Computed values

Q: What does GGA-PBEsol give for CaGeS2O8 (space group #166)?
A: The formation energy per atom is -1.72 eV per atom.

Task: estimate the MS-PBEl result for Sc2SiSe (space group #166) (+1.5% uniaxial strain along [11-20]).
Answer: density of states within about 0.2 eV of the Fermi energy 0.190 states/eV per atom and Fermi-surface average of vF 5.418 10⁵ m/s